Relaxed structures from a DFT study of interstitial F at the coincidence interface of IrAl(110) with O-terminated α-quartz SiO2(0001)

They can include metastable forms and reference structures, such as a clean host or a free molecule. Learned potentials proposed many of the starting structures, and made any amorphous part.

A periodic cell (Al63FIr63O72Si30), relaxed in r2SCAN with the first 38 atoms held:
229
Lattice="0 8.4671 0 -14.9678 0 0 -0.5509 -0.9643 24.3807" pbc="T T T"
Al -13.237 5.798 0.03
Ir -11.654 3.869 0.143
Al -4.306 5.952 0.079
Ir -8.662 8.091 0.149
Ir -5.742 3.913 0.219
Ir -14.893 3.962 0.206
Ir -8.649 4.043 0.19
Ir -2.746 4.045 0.237
Ir -14.695 8.234 0.212
Ir -11.917 8.236 0.198
Ir -2.844 8.154 0.217
Ir -5.69 8.269 0.213
Si -12.215 1.579 21.498
Si -9.733 5.807 21.552
Si -14.733 5.739 21.717
Si -7.29 1.727 21.75
Si -2.18 1.705 21.793
Si -4.706 5.992 21.775
O -13.592 0.952 21.983
O -0.994 4.904 22.312
O -10.976 5.304 22.412
O -5.91 1.82 22.624
O -8.476 5.984 22.592
O -3.346 6.146 22.655
O -8.473 1.477 22.832
O -11.264 1.665 22.831
O -3.3 1.253 22.92
O -0.937 1.65 22.893
O -5.817 5.534 22.92
O -13.713 5.913 22.992
Al -14.182 0.908 23.604
Al -2.096 5.154 23.636
Al -4.886 0.878 23.799
Al -7.585 5.045 23.811
Al -10.874 5.057 24.145
Al -10.785 0.637 24.218
Al -1.925 0.715 24.338
Al -7.863 0.76 24.372
Al -13.239 3.762 2.088
Al -10.24 3.79 2.135
Al -10.267 8.014 2.074
Al -1.27 8.019 2.145
Ir -14.77 1.713 2.197
Ir -11.744 1.67 2.181
Ir -8.778 1.662 2.152
Ir -5.782 1.687 2.213
Ir -2.787 1.677 2.188
Al -7.265 3.801 2.172
Al -4.271 3.778 2.193
Al -1.3 3.813 2.224
Ir -14.746 5.905 2.184
Ir -11.762 5.901 2.154
Ir -8.781 5.915 2.182
Ir -5.786 5.913 2.196
Ir -2.773 5.936 2.235
Al -13.278 8.04 2.212
Al -7.262 8.007 2.168
Al -4.281 8.041 2.222
Al -13.256 1.687 4.246
Al -10.285 1.678 4.232
Al -7.277 1.677 4.25
Al -1.29 1.685 4.25
Al -13.269 5.913 4.233
Al -10.259 5.914 4.234
Al -4.279 1.682 4.269
Ir -14.749 3.793 4.302
Ir -11.767 3.801 4.271
Ir -8.772 3.778 4.278
Ir -5.784 3.797 4.301
Ir -2.79 3.8 4.306
Al -7.292 5.919 4.255
Al -4.287 5.923 4.259
Al -1.274 5.926 4.269
Ir -14.764 8.041 4.298
Ir -11.761 8.013 4.276
Ir -8.783 8.035 4.277
Ir -5.785 8.025 4.304
Ir -2.776 8.032 4.314
Ir -14.762 1.668 6.382
Ir -11.766 1.673 6.353
Ir -8.783 1.679 6.357
Ir -5.779 1.663 6.37
Ir -2.783 1.679 6.368
Al -13.278 3.793 6.417
Al -10.275 3.792 6.398
Al -7.261 3.796 6.415
Al -4.306 3.796 6.408
Al -1.269 3.793 6.416
Ir -14.763 5.924 6.371
Ir -11.771 5.907 6.352
Ir -8.775 5.901 6.357
Ir -5.784 5.917 6.376
Ir -2.786 5.909 6.366
Al -13.262 8.03 6.426
Al -10.284 8.026 6.393
Al -7.286 8.024 6.416
Al -4.266 8.028 6.432
Al -1.301 8.038 6.451
Ir -11.753 3.79 8.439
Ir -8.771 3.805 8.448
Ir -2.817 3.802 8.408
Ir -8.791 8.033 8.435
Al -13.252 1.706 8.494
Al -10.294 1.675 8.51
Al -7.278 1.695 8.469
Al -4.265 1.671 8.519
Al -1.297 1.682 8.546
Ir -14.793 3.798 8.486
Ir -5.756 3.801 8.478
Al -13.275 5.893 8.486
Al -10.275 5.922 8.476
Al -7.274 5.9 8.537
Al -4.27 5.935 8.521
Al -1.327 5.931 8.496
Ir -14.736 8.036 8.503
Ir -11.764 8.033 8.481
Ir -5.799 8.021 8.474
Ir -2.795 8.046 8.497
Ir -14.805 5.868 10.448
Ir -14.716 1.74 10.524
Ir -8.798 1.68 10.496
Ir -5.77 1.653 10.487
Ir -11.809 5.812 10.483
Ir -8.787 5.949 10.542
Al -7.326 -0.395 10.622
Ir -2.835 1.482 10.636
Ir -11.748 1.717 10.567
Al -10.245 3.836 10.645
Ir -5.775 5.861 10.56
Ir -2.754 6.111 10.606
Ir -13.312 8.03 10.828
Ir -4.094 3.817 10.854
Ir -1.467 3.785 10.884
Al -7.244 3.622 11.157
Al -13.228 3.717 11.227
Al -10.473 7.876 11.156
Al -1.05 -0.341 11.342
Al -4.491 7.894 11.334
Al -7.268 5.889 12.55
Al -10.017 1.642 12.591
Al -4.533 1.791 12.595
Al -13.127 6.077 12.671
Al -1.019 2.224 12.887
Al -1.743 5.332 12.922
O -10.41 -0.069 13.004
O -13.128 4.239 13.03
O -7.515 4.152 13.015
O -4.825 0.01 13.101
O -1.072 0.296 13.126
F -14.936 6.026 13.101
O -2.107 3.802 13.831
O -9.465 2.545 13.93
O -6.848 6.881 13.862
O -14.716 2.439 14.047
O -2.255 6.612 14.017
O -12.221 6.706 13.993
O -4.372 2.512 14.125
Si -8.413 3.676 14.338
Si -5.806 -0.483 14.355
Si -11.18 7.843 14.376
Si -13.712 3.6 14.462
Si -1.414 7.881 14.515
Si -3.406 3.569 14.821
O -6.632 0.797 14.883
O -9.185 4.987 14.871
O -11.932 0.638 15.025
O -4.254 4.898 15.155
O -14.464 4.79 15.253
O -2.223 0.527 15.37
O -12.514 3.102 15.431
O -10.014 7.382 15.399
O -7.381 3.209 15.49
O -15.136 7.373 15.459
O -4.901 7.428 15.566
Si -6.891 1.804 16.119
Si -9.487 6.019 16.081
Si -12.035 1.752 16.184
O -2.768 2.997 16.189
Si -14.583 6.053 16.244
Si -4.477 6.043 16.268
Si -2.184 1.555 16.612
O -10.591 1.978 16.867
O -8.135 6.286 16.922
O -13.139 6.356 16.898
O -5.534 2.021 16.968
O -8.046 1.228 17.09
O -0.688 1.755 17.137
O -10.635 5.452 17.066
O -3.116 6.3 17.08
O -13.084 1.275 17.326
O -5.618 5.592 17.322
O -0.626 5.599 17.43
O -3.166 1.01 17.771
Si -9.449 1.423 17.865
Si -12.003 5.743 17.877
Si -7.069 5.737 18.001
Si -14.456 1.445 18.159
Si -4.644 1.494 18.206
Si -2.044 5.794 18.161
O -9.854 -0.01 18.487
O -12.459 4.334 18.523
O -7.503 4.286 18.56
O -5.358 0.218 18.858
O -2.544 4.43 18.878
O -14.827 0.097 18.979
O -9.287 2.468 19.087
O -11.782 6.809 19.066
O -14.347 2.665 19.21
O -4.504 2.677 19.298
O -7.016 6.733 19.283
O -1.919 6.919 19.305
Si -10.794 -0.549 19.689
Si -8.43 3.664 19.728
Si -13.3 3.762 19.777
Si -6.213 -0.532 19.982
Si -0.928 -0.509 20.026
Si -3.532 3.77 19.963
O -11.601 0.688 20.304
O -9.396 4.783 20.343
O -14.1 4.982 20.452
O -1.892 0.637 20.649
O -4.497 4.873 20.647
O -7.219 0.489 20.711
O -12.36 3.072 20.886
O -7.495 3.099 20.929
O -9.934 7.261 20.877
O -2.634 3.075 21.121
O -5.177 7.371 21.105
O -15.15 7.218 21.237

A periodic cell (Al63FIr63O72Si30), relaxed in r2SCAN with the first 38 atoms held:
229
Lattice="0 8.4671 0 -14.9678 0 0 -0.5509 -0.9643 24.3807" pbc="T T T"
Al -13.237 5.798 0.03
Ir -11.654 3.869 0.143
Al -4.306 5.952 0.079
Ir -8.662 8.091 0.149
Ir -5.742 3.913 0.219
Ir -14.893 3.962 0.206
Ir -8.649 4.043 0.19
Ir -2.746 4.045 0.237
Ir -14.695 8.234 0.212
Ir -11.917 8.236 0.198
Ir -2.844 8.154 0.217
Ir -5.69 8.269 0.213
Si -12.215 1.579 21.498
Si -9.733 5.807 21.552
Si -14.733 5.739 21.717
Si -7.29 1.727 21.75
Si -2.18 1.705 21.793
Si -4.706 5.992 21.775
O -13.592 0.952 21.983
O -0.994 4.904 22.312
O -10.976 5.304 22.412
O -5.91 1.82 22.624
O -8.476 5.984 22.592
O -3.346 6.146 22.655
O -8.473 1.477 22.832
O -11.264 1.665 22.831
O -3.3 1.253 22.92
O -0.937 1.65 22.893
O -5.817 5.534 22.92
O -13.713 5.913 22.992
Al -14.182 0.908 23.604
Al -2.096 5.154 23.636
Al -4.886 0.878 23.799
Al -7.585 5.045 23.811
Al -10.874 5.057 24.145
Al -10.785 0.637 24.218
Al -1.925 0.715 24.338
Al -7.863 0.76 24.372
Al -13.235 3.762 2.09
Al -10.236 3.788 2.134
Al -10.264 8.012 2.074
Al -1.265 8.017 2.145
Ir -14.763 1.711 2.198
Ir -11.738 1.669 2.182
Ir -8.773 1.661 2.152
Ir -5.777 1.685 2.212
Ir -2.78 1.674 2.189
Al -7.26 3.799 2.172
Al -4.265 3.776 2.193
Al -1.295 3.811 2.226
Ir -14.741 5.903 2.187
Ir -11.758 5.899 2.155
Ir -8.777 5.913 2.181
Ir -5.778 5.911 2.197
Ir -2.765 5.935 2.236
Al -13.273 8.038 2.212
Al -7.258 8.006 2.166
Al -4.275 8.039 2.222
Al -13.245 1.686 4.246
Al -10.276 1.676 4.234
Al -7.269 1.675 4.249
Al -1.279 1.685 4.249
Al -13.262 5.912 4.239
Al -10.253 5.912 4.236
Al -7.282 5.916 4.248
Al -4.271 1.682 4.267
Ir -14.739 3.791 4.305
Ir -11.758 3.799 4.272
Ir -8.765 3.775 4.277
Ir -5.775 3.795 4.301
Ir -2.779 3.797 4.306
Al -4.273 5.919 4.263
Al -1.263 5.922 4.277
Ir -14.754 8.039 4.302
Ir -11.755 8.011 4.276
Ir -8.775 8.033 4.275
Ir -5.775 8.023 4.302
Ir -2.765 8.03 4.318
Ir -14.749 1.668 6.385
Ir -11.756 1.669 6.355
Ir -8.77 1.675 6.359
Ir -5.765 1.66 6.368
Ir -2.769 1.686 6.372
Al -13.262 3.795 6.418
Al -10.262 3.788 6.398
Al -7.249 3.789 6.411
Al -4.288 3.796 6.411
Al -1.257 3.797 6.421
Ir -14.746 5.92 6.383
Ir -11.759 5.906 6.356
Ir -8.758 5.898 6.351
Ir -5.776 5.913 6.37
Ir -2.768 5.898 6.372
Al -13.252 8.026 6.433
Al -10.272 8.025 6.389
Al -7.274 8.023 6.412
Al -4.257 8.022 6.422
Al -1.279 8.029 6.453
Ir -11.737 3.791 8.438
Ir -8.75 3.794 8.446
Ir -2.791 3.825 8.445
Al -10.238 5.917 8.446
Ir -8.776 8.034 8.432
Al -13.236 1.707 8.497
Al -10.283 1.674 8.516
Al -7.254 1.692 8.483
Al -4.254 1.669 8.506
Al -1.28 1.684 8.523
Ir -14.77 3.819 8.486
Ir -5.742 3.793 8.471
Al -13.281 5.896 8.527
Al -7.259 5.893 8.538
Al -4.278 5.934 8.502
Ir -14.718 8.028 8.521
Ir -11.75 8.027 8.482
Ir -5.789 8.017 8.468
Ir -2.783 8.018 8.461
Al -1.28 5.941 8.556
Ir -2.78 1.397 10.518
Ir -5.721 1.633 10.51
Ir -14.711 1.719 10.492
Ir -8.784 1.669 10.505
Ir -11.725 5.813 10.454
Ir -8.775 5.947 10.537
Al -7.314 -0.404 10.614
Ir -11.742 1.726 10.577
Al -10.218 3.819 10.638
Ir -14.765 5.848 10.606
Ir -5.775 5.843 10.568
Ir -2.82 6.109 10.589
Ir -4.066 3.766 10.839
Ir -13.226 8.032 10.838
Ir -1.44 3.738 10.872
Al -7.218 3.611 11.164
Al -13.272 3.727 11.196
Al -10.422 7.889 11.169
Al -0.894 -0.412 11.388
Al -4.569 7.894 11.372
Al -10.012 1.662 12.596
Al -7.244 5.882 12.556
Al -12.887 6.048 12.585
Al -4.634 1.835 12.733
Al -2.058 5.25 12.816
O -10.378 -0.051 13.028
Al -1.221 2.278 12.983
O -7.545 4.156 13.014
O -13.156 4.263 13.012
O -4.922 0.025 13.149
O -0.824 0.244 13.108
F -2.868 1.522 13.067
O -2.343 3.833 13.844
O -9.528 2.603 13.934
O -6.883 6.846 13.91
O -1.978 6.557 13.954
O -12.178 6.71 14.001
O -14.861 2.54 14.065
O -4.802 2.762 14.166
Si -8.456 3.717 14.34
Si -5.894 -0.473 14.402
Si -13.796 3.657 14.431
Si -11.171 7.881 14.394
Si -1.253 7.888 14.475
Si -3.63 3.608 14.846
O -6.754 0.8 14.893
O -9.21 5.05 14.855
O -11.958 0.682 14.994
O -14.513 4.942 15.092
O -4.276 5.029 15.226
O -2.158 0.453 15.346
O -12.635 3.135 15.435
O -7.459 3.242 15.515
O -10.038 7.433 15.458
O -15.003 7.461 15.476
O -4.976 7.513 15.642
Si -6.972 1.827 16.123
O -2.942 2.894 16.119
Si -9.492 6.052 16.096
Si -12.119 1.781 16.166
Si -14.568 6.088 16.222
Si -4.514 6.143 16.354
Si -2.256 1.504 16.568
O -10.693 2.008 16.891
O -13.125 6.291 16.901
O -8.132 6.308 16.928
O -5.618 2.019 16.982
O -8.137 1.255 17.082
O -10.614 5.448 17.09
O -3.137 6.397 17.136
O -0.8 1.814 17.167
O -13.189 1.275 17.273
O -5.624 5.641 17.41
O -0.656 5.614 17.364
O -3.248 0.934 17.709
Si -9.53 1.441 17.864
Si -11.99 5.713 17.895
Si -7.102 5.745 18.035
Si -14.534 1.467 18.14
Si -4.694 1.473 18.187
Si -2.048 5.804 18.155
O -9.908 -0.006 18.47
O -12.445 4.303 18.534
O -7.54 4.28 18.549
O -2.568 4.423 18.83
O -5.418 0.207 18.852
O -14.874 0.11 18.958
O -9.342 2.471 19.097
O -11.801 6.787 19.083
O -14.37 2.672 19.203
O -4.495 2.654 19.276
O -7.077 6.719 19.334
O -1.886 6.869 19.347
Si -10.814 -0.559 19.691
Si -8.456 3.653 19.724
Si -13.312 3.753 19.779
Si -3.534 3.761 19.94
Si -6.243 -0.545 19.996
Si -0.927 -0.515 20.039
O -11.616 0.682 20.304
O -9.406 4.778 20.348
O -14.106 4.982 20.447
O -4.487 4.864 20.649
O -7.237 0.477 20.732
O -1.905 0.617 20.663
O -12.374 3.07 20.891
O -7.502 3.086 20.911
O -9.937 7.259 20.87
O -2.622 3.067 21.092
O -5.179 7.366 21.097
O -15.122 7.229 21.244

A slab (Al63FIr63O72Si30), relaxed in r2SCAN with the first 38 atoms held:
229
Lattice="0 8.4671 0 -14.9678 0 0 0 0 37.18" pbc="T T F"
Si -12.215 1.579 15.008
Si -9.733 5.807 15.061
Si -14.733 5.739 15.227
Si -7.29 1.727 15.259
Si -2.18 1.705 15.303
Si -4.706 5.992 15.285
O -13.592 0.952 15.493
O -0.994 4.904 15.822
O -10.976 5.304 15.922
O -5.91 1.82 16.134
O -8.476 5.984 16.102
O -3.346 6.146 16.165
O -8.473 1.477 16.342
O -11.264 1.665 16.34
O -3.3 1.253 16.43
O -0.937 1.65 16.403
O -5.817 5.534 16.43
O -13.713 5.913 16.502
Al -14.182 0.908 17.114
Al -2.096 5.154 17.146
Al -4.886 0.878 17.309
Al -7.585 5.045 17.321
Al -10.785 0.637 17.728
Al -10.874 5.057 17.655
Al -1.925 0.715 17.847
Al -7.863 0.76 17.882
Al -13.788 4.834 17.921
Ir -12.205 2.905 18.034
Al -4.857 4.988 17.969
Ir -9.213 7.127 18.039
Ir -6.293 2.949 18.109
Ir -0.476 2.998 18.096
Ir -9.199 3.079 18.081
Ir -3.297 3.081 18.127
Ir -3.395 7.19 18.108
Ir -12.468 7.272 18.088
Ir -6.241 7.305 18.103
Ir -0.278 7.27 18.103
O -8.78 2.974 6.512
O -11.352 7.248 6.541
O -6.068 7.25 6.509
O -13.941 2.915 6.645
O -3.559 3.075 6.627
O -1.343 7.327 6.619
O -4.602 2.253 7.546
O -7.074 6.504 7.53
O -12.174 6.41 7.65
O -2.258 6.455 7.622
O -9.657 2.24 7.651
O -14.811 2.132 7.755
Si -8.686 3.487 8.043
Si -11.265 7.683 8.096
Si -6.127 7.719 8.054
Si -13.862 3.381 8.193
Si -3.711 3.45 8.192
Si -1.346 7.673 8.199
O -6.765 0.639 8.5
O -9.306 4.871 8.516
O -11.973 0.529 8.65
O -14.522 4.74 8.698
O -4.415 4.792 8.686
O -2.05 0.508 8.787
O -7.415 3.153 8.981
O -9.955 7.381 8.992
O -12.586 3.053 9.121
O -4.961 7.349 9.107
O -0.108 7.289 9.158
O -2.581 3.053 9.274
Si -6.921 1.761 9.642
Si -9.427 6.001 9.656
Si -12.032 1.678 9.777
Si -14.523 5.913 9.803
Si -4.468 5.966 9.784
Si -2.072 1.654 9.914
O -10.565 1.95 10.393
O -5.516 2.027 10.406
O -13.038 6.183 10.368
O -3.012 6.207 10.444
O -7.994 6.26 10.369
O -0.609 1.886 10.55
O -8.014 1.248 10.713
O -10.498 5.493 10.755
O -13.054 1.2 10.944
O -0.546 5.469 11.016
O -5.508 5.553 10.954
O -3.105 1.205 11.085
Si -9.444 1.413 11.431
Si -11.936 5.698 11.454
Si -7.003 5.727 11.534
Si -4.59 1.521 11.634
Si -2.015 5.739 11.63
Si -14.475 1.465 11.662
O -9.861 8.438 12.019
O -12.392 4.292 12.091
O -7.498 4.297 12.093
O -5.231 0.206 12.311
O -2.58 4.403 12.342
O -14.946 0.128 12.434
O -9.311 2.476 12.638
O -11.837 6.822 12.607
O -14.354 2.671 12.728
O -1.96 6.902 12.746
O -4.508 2.666 12.774
O -6.984 6.783 12.765
Si -10.817 7.914 13.217
Si -8.434 3.673 13.255
Si -13.298 3.752 13.313
Si -6.139 7.972 13.447
Si -3.547 3.759 13.459
Si -0.988 7.942 13.508
O -11.606 0.706 13.804
O -9.402 4.804 13.839
O -14.096 4.982 13.963
O -7.146 0.541 14.161
O -1.944 0.604 14.171
O -4.498 4.86 14.161
O -12.37 3.078 14.432
O -9.951 7.267 14.401
O -7.511 3.117 14.465
O -2.626 3.065 14.601
O -5.148 7.373 14.592
O -0.202 7.2 14.694
Ir -9.325 0.694 20.049
Al -13.788 2.792 19.975
Al -10.786 2.82 20.023
Ir -12.309 4.93 20.049
Al -10.813 7.044 19.96
Al -1.824 7.045 20.031
Ir -12.288 0.701 20.073
Ir -6.333 0.716 20.112
Ir -3.339 0.707 20.082
Ir -0.351 0.742 20.088
Al -7.812 2.832 20.065
Al -4.823 2.808 20.084
Al -1.851 2.842 20.113
Ir -9.326 4.947 20.081
Ir -6.334 4.945 20.098
Ir -0.329 4.936 20.076
Ir -3.325 4.964 20.134
Al -7.812 7.038 20.06
Al -13.823 7.068 20.099
Al -4.83 7.069 20.114
Al -13.793 0.716 22.125
Al -10.827 0.706 22.13
Al -7.83 0.704 22.145
Al -1.841 0.711 22.133
Al -13.818 4.938 22.122
Al -10.802 4.942 22.127
Al -4.83 0.707 22.164
Ir -12.31 2.828 22.163
Ir -9.317 2.806 22.183
Ir -6.331 2.823 22.213
Ir -3.339 2.826 22.204
Ir -0.328 2.817 22.192
Al -7.836 4.946 22.158
Al -4.835 4.945 22.162
Al -1.822 4.946 22.165
Ir -12.302 7.041 22.168
Ir -9.33 7.063 22.183
Ir -6.334 7.05 22.211
Ir -3.326 7.051 22.215
Ir -0.345 7.066 22.183
Ir -12.312 4.932 24.249
Ir -12.307 0.7 24.259
Ir -9.325 0.7 24.283
Ir -6.339 0.69 24.284
Ir -3.33 0.688 24.26
Ir -0.326 0.695 24.257
Al -13.807 2.822 24.291
Al -10.822 2.818 24.276
Al -7.816 2.825 24.31
Al -4.828 2.817 24.308
Al -1.83 2.813 24.293
Ir -9.32 4.932 24.276
Ir -6.323 4.942 24.306
Ir -3.33 4.923 24.293
Ir -0.339 4.938 24.271
Al -4.818 7.045 24.317
Al -1.829 7.049 24.323
Al -13.804 7.052 24.264
Al -10.827 7.056 24.297
Al -7.838 7.05 24.302
Al -13.812 0.718 26.397
Al -10.831 0.702 26.433
Al -7.829 0.708 26.429
Al -4.856 0.687 26.379
Al -1.779 0.68 26.376
Ir -3.324 2.737 26.363
Ir -12.293 2.813 26.353
Ir -9.323 2.824 26.373
Ir -6.325 2.82 26.382
Ir -0.336 2.816 26.35
Al -13.803 4.923 26.384
Al -10.831 4.948 26.377
Al -7.823 4.934 26.444
Al -1.876 4.927 26.437
Ir -6.344 7.046 26.396
Ir -0.289 7.047 26.373
Ir -12.343 7.068 26.365
Ir -9.333 7.055 26.384
Ir -3.327 7.061 26.379
Al -4.777 4.915 26.456
Ir -3.314 0.618 28.386
Ir -12.334 4.881 28.409
Ir -0.313 4.894 28.406
Ir -9.379 0.711 28.497
Ir -6.26 0.738 28.475
Ir -12.313 0.797 28.486
Ir -0.359 0.808 28.471
Ir -9.334 4.967 28.48
Ir -6.327 4.972 28.508
Al -13.824 2.818 28.615
Al -7.813 2.759 28.553
Al -10.81 2.888 28.582
Ir -3.33 5.22 28.552
Al -10.952 7.017 28.572
Al -7.838 7.17 28.579
Ir -1.996 2.94 28.75
Al -4.928 7.1 28.65
Al -1.597 7.086 28.652
Ir -4.66 2.935 28.768
Ir -13.819 7.136 28.837
Al -10.852 0.706 30.419
Al -4.74 1.165 30.424
Al -1.889 1.187 30.428
Al -7.866 4.965 30.359
Al -13.778 5.341 30.359
Al -3.31 3.637 30.676
F -10.879 0.706 32.068

A slab (Al63FIr63O72Si30), relaxed in r2SCAN with the first 38 atoms held:
229
Lattice="0 8.4671 0 -14.9678 0 0 0 0 37.18" pbc="T T F"
Si -12.215 1.579 15.008
Si -9.733 5.807 15.061
Si -14.733 5.739 15.227
Si -7.29 1.727 15.259
Si -2.18 1.705 15.303
Si -4.706 5.992 15.285
O -13.592 0.952 15.493
O -0.994 4.904 15.822
O -10.976 5.304 15.922
O -5.91 1.82 16.134
O -8.476 5.984 16.102
O -3.346 6.146 16.165
O -8.473 1.477 16.342
O -11.264 1.665 16.34
O -3.3 1.253 16.43
O -0.937 1.65 16.403
O -5.817 5.534 16.43
O -13.713 5.913 16.502
Al -14.182 0.908 17.114
Al -2.096 5.154 17.146
Al -4.886 0.878 17.309
Al -7.585 5.045 17.321
Al -10.785 0.637 17.728
Al -10.874 5.057 17.655
Al -1.925 0.715 17.847
Al -7.863 0.76 17.882
Al -13.788 4.834 17.921
Ir -12.205 2.905 18.034
Al -4.857 4.988 17.969
Ir -9.213 7.127 18.039
Ir -6.293 2.949 18.109
Ir -0.476 2.998 18.096
Ir -9.199 3.079 18.081
Ir -3.297 3.081 18.127
Ir -3.395 7.19 18.108
Ir -12.468 7.272 18.088
Ir -6.241 7.305 18.103
Ir -0.278 7.27 18.103
O -8.78 2.974 6.513
O -11.352 7.249 6.542
O -6.067 7.251 6.509
O -13.941 2.915 6.646
O -3.56 3.075 6.628
O -1.343 7.326 6.62
O -4.602 2.251 7.547
O -7.073 6.504 7.53
O -2.259 6.454 7.623
O -9.658 2.24 7.652
O -12.174 6.41 7.65
O -14.81 2.132 7.756
Si -8.686 3.486 8.044
Si -11.265 7.683 8.097
Si -6.127 7.719 8.055
Si -13.862 3.381 8.193
Si -3.712 3.449 8.193
Si -1.347 7.671 8.2
O -6.765 0.638 8.503
O -9.306 4.871 8.517
O -11.973 0.529 8.652
O -14.521 4.74 8.699
O -4.416 4.79 8.688
O -2.05 0.507 8.787
O -7.415 3.152 8.982
O -9.955 7.381 8.993
O -12.585 3.053 9.121
O -4.96 7.348 9.107
O -0.109 7.289 9.16
O -2.581 3.052 9.275
Si -6.921 1.76 9.644
Si -9.426 6.001 9.658
Si -12.032 1.679 9.778
Si -14.523 5.912 9.805
Si -4.468 5.965 9.785
Si -2.072 1.653 9.914
O -10.564 1.951 10.394
O -5.516 2.028 10.407
O -13.038 6.184 10.37
O -3.012 6.207 10.444
O -7.994 6.26 10.37
O -0.61 1.885 10.552
O -8.013 1.248 10.714
O -10.498 5.494 10.756
O -13.054 1.201 10.945
O -0.546 5.468 11.017
O -5.508 5.553 10.955
O -3.106 1.204 11.085
Si -9.444 1.413 11.432
Si -11.936 5.698 11.455
Si -7.003 5.727 11.535
Si -4.59 1.52 11.635
Si -2.015 5.739 11.631
Si -14.475 1.466 11.663
O -9.861 8.438 12.019
O -12.392 4.292 12.091
O -7.498 4.297 12.093
O -5.232 0.206 12.312
O -2.58 4.403 12.343
O -14.945 0.128 12.436
O -9.311 2.476 12.639
O -11.837 6.822 12.607
O -14.354 2.671 12.729
O -1.959 6.903 12.746
O -4.508 2.665 12.775
O -6.984 6.782 12.766
Si -10.816 7.914 13.217
Si -8.434 3.673 13.256
Si -13.299 3.752 13.313
Si -6.14 7.971 13.447
Si -3.546 3.759 13.46
Si -0.987 7.942 13.508
O -11.605 0.706 13.804
O -9.402 4.804 13.839
O -14.096 4.982 13.963
O -7.147 0.54 14.161
O -1.944 0.604 14.171
O -4.499 4.86 14.161
O -12.371 3.078 14.432
O -9.95 7.267 14.401
O -7.51 3.117 14.465
O -2.626 3.065 14.602
O -5.148 7.373 14.592
O -0.203 7.2 14.695
Al -13.787 2.795 19.974
Al -10.785 2.823 20.023
Ir -12.308 4.933 20.048
Al -10.813 7.046 19.961
Al -1.825 7.048 20.029
Ir -12.286 0.704 20.072
Ir -9.324 0.695 20.051
Ir -6.334 0.718 20.113
Ir -3.341 0.709 20.08
Ir -0.35 0.744 20.084
Al -7.812 2.834 20.066
Al -4.824 2.811 20.083
Al -1.852 2.844 20.112
Ir -9.325 4.949 20.084
Ir -6.335 4.947 20.099
Ir -0.329 4.939 20.073
Ir -3.326 4.967 20.133
Al -7.812 7.04 20.061
Al -13.822 7.071 20.098
Al -4.832 7.072 20.114
Al -13.792 0.72 22.122
Al -10.827 0.71 22.131
Al -7.83 0.708 22.148
Al -1.842 0.715 22.128
Al -13.818 4.942 22.12
Al -10.802 4.946 22.13
Al -4.829 0.711 22.163
Ir -12.307 2.834 22.161
Ir -9.317 2.81 22.188
Ir -6.332 2.827 22.214
Ir -3.34 2.83 22.201
Ir -0.328 2.822 22.185
Al -7.836 4.949 22.163
Al -4.836 4.949 22.163
Al -1.823 4.95 22.162
Ir -12.3 7.044 22.168
Ir -9.33 7.066 22.189
Ir -6.334 7.054 22.213
Ir -3.326 7.055 22.212
Ir -0.345 7.07 22.178
Ir -0.327 0.702 24.246
Ir -12.308 0.708 24.255
Ir -9.326 0.707 24.292
Ir -6.337 0.695 24.284
Ir -3.329 0.693 24.257
Al -13.807 2.827 24.284
Al -10.823 2.822 24.281
Al -7.816 2.83 24.313
Al -4.825 2.823 24.307
Al -1.83 2.818 24.286
Ir -12.31 4.935 24.25
Ir -9.322 4.936 24.29
Ir -6.325 4.948 24.309
Ir -3.33 4.928 24.291
Ir -0.339 4.942 24.263
Al -13.805 7.056 24.257
Al -10.827 7.063 24.301
Al -7.839 7.056 24.307
Al -4.816 7.05 24.316
Al -1.829 7.054 24.318
Ir -0.336 2.823 26.34
Ir -12.339 7.071 26.35
Al -13.818 0.718 26.383
Al -10.833 0.706 26.441
Al -7.822 0.715 26.421
Al -4.852 0.694 26.38
Al -1.774 0.683 26.373
Ir -3.318 2.741 26.362
Ir -12.298 2.813 26.354
Ir -9.323 2.827 26.389
Ir -6.323 2.828 26.381
Al -13.808 4.931 26.379
Al -1.875 4.933 26.437
Al -10.839 4.953 26.391
Ir -9.333 7.066 26.4
Ir -6.342 7.053 26.398
Ir -3.327 7.068 26.376
Ir -0.295 7.05 26.353
Al -7.822 4.941 26.45
Al -4.772 4.92 26.455
Ir -3.305 0.625 28.386
Ir -12.368 4.884 28.416
Ir -0.308 4.905 28.401
Ir -9.343 0.725 28.511
Ir -6.26 0.748 28.477
Ir -12.342 0.801 28.486
Ir -0.348 0.815 28.47
Ir -9.333 4.978 28.489
Ir -6.319 4.983 28.51
Al -13.843 2.837 28.614
Al -7.787 2.785 28.553
Al -10.833 2.916 28.573
Ir -3.329 5.235 28.555
Al -10.995 6.998 28.575
Al -7.815 7.166 28.577
Ir -1.985 2.952 28.747
Al -4.919 7.114 28.652
Al -1.578 7.089 28.671
Ir -4.651 2.946 28.76
Ir -13.843 7.137 28.864
Al -10.863 0.72 30.364
Al -4.726 1.183 30.423
Al -1.879 1.201 30.425
Al -7.859 4.974 30.367
Al -13.779 5.331 30.42
Al -3.303 3.641 30.675
F -13.848 4.959 32.03
